Within r2SCAN, Bi at the Mo position (Bi(Mo)) in Mo2GaC MAX phase in P63/mmc (1 of 16 replaced) is found to have a N(E) within ~0.4 eV of EF of 0.572 states/eV per atom.
A neutral W vacancy (8-fold site) in TaW2MoAs6 in Cm (30-atom cell) was studied in HISS, where its N(E) within ~0.4 eV of EF equals 0.296 states/eV per atom.
FeNiGe in P-62m was studied in r2SCAN, where its N(E) within ~0.4 eV of EF equals 0.654 states/eV per atom, its spin polarization near EF equals -48.45 % and its maximum site-projected spin moment equals 2.729 Bohr magnetons.
Within r2SCAN, Ge at the Si position (Ge(Si)) in Ba3Ga2Si2 in C2/m (1 of 10 replaced) is found to have a N(E) within ~0.4 eV of EF of 0.399 states/eV per atom.
TaRuCoZn in F-43m was studied in LDA, where its N(E) within ~0.4 eV of EF equals 0.305 states/eV per atom.
A neutral Ir monovacancy (V(Ir)) (site 2 of 3) in LaIr2Ge in I41/amd (calculated in a cell of 32 atoms) was studied in PBEsol, where its N(E) within ~0.4 eV of EF equals 0.478 states/eV per atom.
ordered MnAl1.5Ga1.5 in C222 was studied in PBEsol, where its N(E) within ~0.4 eV of EF equals 0.433 states/eV per atom, its spin polarization near EF equals 16.66 %, its polycrystalline shear modulus in the Voigt-Reuss-Hill approximation equals 65.24 GPa, its Young's modulus E in the Hill approximation equals 164.9 GPa, its frequency of the highest optical mode at Γ in the computed cell equals 409.8 cm-1 and its maximum site-projected spin moment equals 1.960 Bohr magnetons.
LaAuCuPt in Cmc21 was studied in PBEsol, where its N(E) within ~0.4 eV of EF equals 0.406 states/eV per atom and its mixing enthalpy with respect to Cmcm LaAuCu2 and Cmcm LaAuPt2 equals -83.11 meV/atom.
Within MS0, Ni substituting for Fe in hcp Fe in P63/mmc (1 in 36) is found to have a N(E) within ~0.4 eV of EF of 0.828 states/eV per atom, a spin polarization near EF of -60.16 %, a total spin magnetic moment of the cell of 95.44 Bohr magnetons and a maximum site-projected spin moment of 2.732 Bohr magnetons.
A neutral Fe monovacancy (V(Fe)) in ScFe4Ga4Al4 in I4/mmm (calculated in a cell of 26 atoms) was studied in PBEsol, where its N(E) within ~0.4 eV of EF equals 0.597 states/eV per atom, its spin polarization near EF equals -20.74 %, its total spin magnetic moment of the cell equals 8.297 Bohr magnetons and its maximum site-projected spin moment equals 1.647 Bohr magnetons.
Within PBEsol, a neutral Au monovacancy (V(Au)) (site 2 of 3) in Sr2Au4AgSn3 in P-4m2 (calculated in a cell of 30 atoms) is found to have a N(E) within ~0.4 eV of EF of 0.421 states/eV per atom.
Neutral Pd on the Cu site (Pd(Cu)) (site 6 of 7) in Pd3Cu13 in Amm2 (calculated in a cell of 32 atoms) was studied in vdW-DF3-opt2, where its N(E) within ~0.4 eV of EF equals 0.332 states/eV per atom.